Computed values

F6KSnTl [P-31c] by HSE06 => calculated E_g 5.60 eV
BaO3Po [P21/m] by HSE06 => calculated E_g 2.34 eV
CuSe4Zn3 [P-43m] by HSE06 => calculated E_g 0.00 eV
F6KMgMo [Imma] by r2SCAN+U => calculated E_g 3.97 eV
O4PdZn2 [Imma] by GW (G₀W₀@HSE06) => calculated E_g 2.24 eV
C17H15BrO [C2] by HSE06 => calculated E_g 4.81 eV
BaCa2CoF8 [P2/m] by HSE06 => calculated E_g 5.59 eV
Br2CuFeI2 [P1] by HSE06 => calculated E_g 1.85 eV
Cs2UW3O12 [P2/m] by r2SCAN+U => calculated E_g 0.00 eV
PdPtSn2Ti2 [Pm] by HSE06 => calculated E_g 0.92 eV
Cl6H2V [C2] by HSE06 => calculated E_g 2.10 eV
Cs2PaSe4Y [P2/m] by HSE06 => calculated E_g 0.00 eV